DFT results

Within r²SCAN, the point defect V_B× in URuB4 in Cmmm, no. 65 (Wyckoff position 4j (0, 0.41, 0.5), B-rich limit) is found to have an E_form of 1.69 eV.
Within r²SCAN, the point defect V_Ga× in Ni2Ga in P63/mmc, no. 194 (Ga-rich conditions) (remark: Another defect let the crystal relax to a form that is 6 meV per atom lower, so the crystal may be unstable, though in a metal so small a gain may come from the sampling of k-points) is found to have an E_form of 1.44 eV.
Within r²SCAN, the point defect V_Pd× in Pd3Ga7 in Im-3m, no. 229 (Pd-rich conditions) is found to have an E_form of 2.04 eV.
The point defect V_Al× in AlSiCN in P3m1, no. 156 (Al-rich conditions) was studied in r²SCAN, where its E_form equals 8.40 eV.
Within r²SCAN, the point defect V_Ge× in YFe4Ge2 in P42/mnm, no. 136 (Ge-rich conditions) is found to have an E_form of 2.44 eV.
The point defect V_Hf× in Hf3ZrO8 in P-1, no. 2 (under Hf-rich conditions, 2i site with fractional coordinates 0.22, 0.21, 0.48) was studied in r²SCAN, where its E_form equals 15.37 eV.
The point defect V_Pd× in orthorhombic palladium disulfide (Pd-rich conditions) was studied in r²SCAN+rVV10, where its E_form equals 1.29 eV.
Within r²SCAN, the point defect V_Ge× in L12 Mn3Ge (Ge-rich conditions) (remark: ends as Mn on Ge's site beside a vacancy of Mn) is found to have an E_form of 2.14 eV.
Within r²SCAN, a neutral Ni vacancy in NiSi2 in Fm-3m (Ni-rich) is found to have an E_form of 2.59 eV.
Within r²SCAN, the point defect V_La× in LaCu3Ru4O12 in Im-3, no. 204 (La-rich conditions) is found to have an E_form of 7.63 eV.
Within r²SCAN, the point defect V_Ti× in NiAs-type titanium monoselenide in P63/mmc, no. 194 (Ti-rich conditions) (remark: Another defect let the crystal relax to a form that is 12 meV per atom lower, so the crystal is unstable at 0 K, and these numbers are for the undistorted form) is found to have an E_form of 0.71 eV.
Within r²SCAN, the point defect V_Te× in Zn4TeSe2S in I-42m, no. 121 (Te-rich conditions) is found to have an E_form of 3.39 eV.
Within r²SCAN, the point defect V_Au× in Au2Al in Pnma, no. 62 (Au-rich chemical potential, lattice site 4c, frac. coords. [0.09, 0.25, 0.12]) is found to have an E_form of 0.45 eV.
The point defect V_O× in Bi3SbO7 in P-1, no. 2 (under O-rich conditions, 2i site with fractional coordinates 0.27, 0.05, 0.94) was studied in r²SCAN, where its E_form equals 2.97 eV.
The point defect V_Y× in yttrium scandate (YScO3) in Ibca, no. 73 (8d site (0.25, 0.03, 0), Y-rich conditions) was studied in r²SCAN, where its E_form equals 13.03 eV.
Within r²SCAN, the point defect V_Cu× in Pt7Cu in Fm-3m, no. 225 (Cu-rich conditions) is found to have an E_form of 0.94 eV.